{"formula": "Zr2TiN", "sg": "Immm", "xc": "r2SCAN+SOC", "electronic DOS in a window of about ±0.2 eV centered on the Fermi energy [states/eV per atom]": 0.655, "Fermi-surface average of vF [10⁵ m/s]": 3.129}
{"formula": "CaY2Te3", "sg": "P-3m1, #164", "case": "(11-20)-oriented surface, 10.9-Å-thick slab", "xc": "optB88-vdW", "electronic DOS in a window of about ±0.2 eV centered on the Fermi energy [states/eV per atom]": 0.637}